Simulation summary

t-elemental selenium | revPBE+D3 (remark: of the electrons alone, at long wavelengths) | refractive index 5.21 | birefringence 1.16; vs experiment: refractive index = 2.737 (trigonal, class 32, single crystal, at 1150 nm, in the basal plane), size of the birefringence = 1.04 (trigonal)